compound & space group & system & functional & remark & result \\
\hline
amorphous Si$_{3}$N$_{4}$, surface groups: 4.3 NH$_{2}$/nm² + 4.3 NH/nm² & - & reaction MoF6 → MoF5* + F* at a full inhibitor layer of acetic acid (bound by AcOH + NH2* → C2H3O2* + NH3; 4.3 per nm²), 1.16 nm² surface unit cell, gas-phase pressure of 10 Pa & transition-state theory on HSE06-D3(BJ)//r2SCAN+rVV10 & not checked against measurements; from a constrained structure, not a true saddle; its edge-sharing tetrahedra may be unusually reactive; its electronic state is in doubt; one patch of a glass that a learned potential made; the slab has a lower form; with estimated vibrations & Arrhenius activation energy E$_{a}$ with the adsorbed state as initial state, T = 400 °C 0.30 eV; log k (base 10, k in s⁻¹) for the surface reaction from the adsorbed state at 400 °C 8.8; log10 of the forward rate per site in s⁻¹ at 400 °C, ignoring the reverse reaction -1.1 \\
the reaction 2 Ni(CH2CHCH2)2(g) + 3 Al(CH3)3(g) → Ni2Al3(s) + 21/2 C2H2(g) + 13 H2(g) & - & - & CCSD(T) with measured sublimation enthalpies and rev-vdW-DF2's formation energy of the solid & - & enthalpy of reaction at 298 K 20.16 eV \\
surface reaction CHC(CH)O(ads) + O(ads) → CHC(C)O(ads) + OH(ads) on Ru(10-15) & - & - & RPBE//rev-vdW-DF2 & not checked against measurements & ΔE$_{r}$ (each adsorbed species calculated separately) 0.11 eV \\
amorphous InGaZnO$_{4}$ (a-InGaZnO$_{4}$) & - & O atom (bonded to 2 Ga and 1 Zn; 3.48 Å from the defect) at an O vacancy holding one H (charge -1; as H on metal; the missing O was bonded to 1 Ga and 2 Zn; nearest metals Ga at 1.8 Å, Zn at 2.1 Å, In at 2.5 Å, Zn at 3.0 Å and Zn at 3.4 Å) & DFT-r2SCAN & such values missed their lab check; a learned potential made the glass; metals trap two of the electrons, and in HSE06 such forms are almost never as stable as charge +1; includes a lasting rearrangement of the glass & NQCC C_Q for ¹⁷O 5.07 MHz; EFG asymmetry parameter η 0.69 \\
second saddle point along the reaction coordinate for Ge–O cleavage by OH⁻ in water (GeO$_{2}$ modeled as a GeCl$_{2}$(OH)-OGeH$_{3}$ cluster) & - & 3 further explicit waters, etchant at 1 mol/L, associative path; at this point: Ge-O forms & B3LYP-D4/C-PCM & - & d(Ge–O) for the bond to the leaving group 1.826 Å; magnitude of the imaginary frequency ν‡ 88 cm^-1; forming Ge–O bond distance 2.623 Å; entering group–reaction centre–leaving group angle 83 ° \\
Ti-site-substituted SrTiO$_{3}$ in the perovskite structure (6 Hf per 8 f.u.) & - & one quasirandom arrangement, vanishing stress tensor, sp. gr. P21, pseudocubic directions labeled so that a ≤ b ≤ c & DFT-PBEsol & not checked against measurements; the cell is polar, so this may be a frozen ferroelectric's response; omits the quantum motion that keeps real SrTiO3 non-polar; includes local shifts around the defects & P$_{ion}$ (formal charges) 6.1 μC/cm² \\
slab of hexagonal wurtzite Ga$_{0.67}$Sc$_{0.33}$N(0001) in contact on both sides with the N-terminated surface of short-circuited WN(0001) electrodes & - & film thickness: 8 cation planes, alloy order: zigzag minority-cation chains, electrodes: NiAs-type WN strained to the film, interfaces: abrupt, single domain & LDA on r2SCAN+rVV10 geometries & the same calculation in HSE06 missed its lab check; an electrode reconstructed & n-type SBH (polarization away from the interface) 2.60 eV; Φ$_{n}$ (P pointing toward the interface) 2.16 eV; hole Schottky barrier height with polarization pointing away from the interface 0.45 eV; Schottky barrier for holes Φ$_{Bp}$ (P toward the contact) 0.89 eV \\
trigonal Ta$_{2}$N & P-3m1, No. 164 & tungsten atoms randomly occupying tantalum lattice sites, Ta-site fraction 5%, overall site fraction 3.0/100, no phonons, direction-averaged & LDA + Kubo-Greenwood on PBEsol geometries & not checked against measurements; the extrapolation to zero broadening is over 20% unsure & electrical resistivity in the T → 0 limit 8.0 uOhm cm; ratio of residual resistivity ρ$_{0}$ to defect content 2.6 μΩ cm per % of sites \\
fluorinated MgO(111), with 13.1 bridging F per nm² & - & Al atom (bonded to 3 Cl, and to F of the surface) of intact adsorbed AlCl3, adsorbed at a surface density of 1.09 × 10¹⁴ per cm² & PBEsol ΔSCF on r2SCAN+rVV10 geometries & not checked against measurements & ΔE$_{B}$(Al 2p3/2) relative to Al bound to 3 Cl in AlCl$_{3}$(g) -1.89 eV \\
SiH$_{2}$* → SiH* + H* on C49 TiSi$_{2}$(021) (Si-terminated, a < c < b setting) & - & - & rev-vdW-DF2 & - & transition-state Si–H bond length for the bond being broken 2.15 Å; imaginary frequency of the transition state (magnitude, rigid slab) 661 cm^-1; q$_{Bader}$(ads) at the TS -0.45 e; E$_{ZPE}$(TS) − E$_{ZPE}$(IS) -0.07 eV \\
a-InGaZnO (In:Ga:Zn = 4:2:3) & - & O atom (bonded to 2 In, 1 Ga and 1 Zn; 3.15 Å from the defect) at interstitial H (charge -1; as a hydroxyl; nearest metals In at 2.3 Å, Zn at 2.5 Å, In at 2.6 Å, Zn at 2.8 Å and In at 2.9 Å) & LAK on r2SCAN geometries & such values missed their lab check; a learned potential made the glass; metals trap two of the electrons, and in HSE06 such forms are almost never as stable as charge +1; includes a lasting rearrangement of the glass & NQCC C_Q for ¹⁷O 2.17 MHz \\
the transition state of the gas-phase reaction SiCl3(CH2CH2CH3) + Si(OH)(OSiH3)3 → SiCl2(OH)(CH2CH2CH3) + SiCl(OSiH3)3 & - & singlet path; second reactant: a molecular model of a lone silanol; surface modeled: silica & ωB97X-D3(BJ) & - & forming Si–Cl bond length 2.34 Å; Mayer bond order between the bond-forming Si and Cl atoms 0.65 \\